When N on O's site next to N on O's site in monoclinic ZrO2 (P21/c) (charge -1, spin 1/2, on the O site with 4 Zr at a mean 2.21 Å and the O site with 4 Zr at a mean 2.21 Å, about Ci symmetry, nucleus: Zr with 6 O at 2.05 to 2.30 Å and 1 N at 2.18 Å, 2.18 Å from the atom with the most spin, mean of 2 alike) is calculated with DD-PBE0 on HSE06 geometries (remark: this charge is never the stable one; the isotropic part is numerically unsure by about 3 MHz; the isotropic part lacks core polarization), the isotropic ⁹¹Zr HFCC is -11.0 MHz.
When a La–F defect pair (La_Zr–F_O) in zircon (ZrSiO4) (charge -1, spin 1/2, about Cs symmetry, nucleus: Zr with 7 O at 2.14 to 2.35 Å and 1 F at 2.38 Å, with the most spin) is calculated with DD-PBE0 on HSE06 geometries (remark: hardly checked against measurements for such a metal; this charge is never the stable one; much of the isotropic part may be the PAW potential's error; the isotropic part is numerically unsure by about 3 MHz; the orbital term is left out, and may be large; the isotropic part lacks core polarization), the isotropic ⁹¹Zr HFCC is 191 MHz.
We ran HSE06 on a W–Al defect pair (W_Hf–Al_Zr) in ordered Hf0.5Zr0.5O2 (#7) (polar orthorhombic phase, Hf and Zr in alternate (001) planes, charge -1, spin 1, about C1 symmetry, nucleus: Zr with 7 O at 2.04 to 2.28 Å, 3.46 Å from the atom with the most spin) (remark: hardly checked against measurements for such a metal; the isotropic part is numerically unsure by about 3 MHz; the isotropic part lacks core polarization) and found that its isotropic ⁹¹Zr HFCC is -6.91 MHz.
We ran PBEsol on HSE06 geometries on a Zr–Ta defect pair (Zr_Hf–Ta_Hf) in HfO2 (#29) (charge -1, spin 1, about C1 symmetry, nucleus: Zr with 7 O at 2.06 to 2.32 Å, part of the defect, 3.34 Å from the atom with the most spin) (remark: hardly checked against measurements for such a metal; the isotropic part is numerically unsure by about 3 MHz; the electron may be partly the host's own; the isotropic part lacks core polarization) and found that its isotropic ⁹¹Zr HFCC is 7.56 MHz.